Task: estimate the LAK on r²SCAN geometries result for a Ga atom (bonded to 4 O; 3.52 Å from the defect) at an O vacancy (charge +2; the missing O was bonded to 1 Ga and 3 Zn; nearest metals Zn at 2.1 Å, Zn at 2.1 Å, Ga at 2.1 Å, Zn at 2.3 Å and Ga at 3.1 Å) in a-InGaZnO₄ (remark: such values missed their lab check; a learned potential made the glass).
Answer: ⁷¹Ga quadrupole coupling C_Q (eQV_zz/h) 16.4 MHz